## ordered MoTiSi1.5Ge0.5 (#6)
PBEsol results
near-Fermi-level density of states (DOS, window half-width ≈ 0.2 eV): 0.484 states/eV per atom

## Ga2Al2NSb3 (P-4m2)
PBE results
near-Fermi-level density of states (DOS, window half-width ≈ 0.2 eV): 0.210 states/eV per atom

## RuSr2O2S2 (#44), +1% uniaxial strain along [001]
PBE results
near-Fermi-level density of states (DOS, window half-width ≈ 0.2 eV): 0.438 states/eV per atom
strain energy: 0.674 meV per atom
uniaxial stress (tension positive): 1.173 GPa

## Li2GeWTe6 (#146)
rev-vdW-DF2 results
near-Fermi-level density of states (DOS, window half-width ≈ 0.2 eV): 0.616 states/eV per atom

## ordered TiSi0.25Ge0.75 (#8)
r²SCAN+rVV10 results
near-Fermi-level density of states (DOS, window half-width ≈ 0.2 eV): 0.718 states/eV per atom

## Pt3Cd (Pm-3m)
PBEsol results
near-Fermi-level density of states (DOS, window half-width ≈ 0.2 eV): 0.969 states/eV per atom
mean Fermi speed: 4.009 10⁵ m/s

## Ge2Ga2Te5 (P-3m1), +2% biaxial strain in the (0001) plane, other dimensions held
rev-vdW-DF2 results
remark: doubtful
near-Fermi-level density of states (DOS, window half-width ≈ 0.2 eV): 0.372 states/eV per atom
strain energy: 6.195 meV per atom

## Al2SrSi2 (#164)
LDA results
near-Fermi-level density of states (DOS, window half-width ≈ 0.2 eV): 0.147 states/eV per atom

## AlInNSb (#156), -2% uniaxial strain along [0001]
LDA results
near-Fermi-level density of states (DOS, window half-width ≈ 0.2 eV): 0.207 states/eV per atom
uniaxial stress (tension positive): -2.587 GPa

## Pd3Bi2CuSn2 (Pmm2)
r²SCAN results
near-Fermi-level density of states (DOS, window half-width ≈ 0.2 eV): 0.430 states/eV per atom

## SnSSe (#187)
LDA results
near-Fermi-level density of states (DOS, window half-width ≈ 0.2 eV): 0.425 states/eV per atom

## HfTiCN (#160)
PBE results
near-Fermi-level density of states (DOS, window half-width ≈ 0.2 eV): 0.294 states/eV per atom
mean Fermi speed: 6.708 10⁵ m/s